{"formula": "dried amorphous SiO2, with strained, exposed Si and 1.4 free OH per nm²", "case": "methylsilane adsorbed, 1.45 nm² cell, gas at 10 Pa", "xc": "transition-state theory on r2SCAN+rVV10", "remark": "not checked against measurements; one patch of a glass that a learned potential made; the slab has a lower form", "log10 of the equilibrium fractional coverage by the intact molecule, ignoring reactions (250 °C)": -7.7}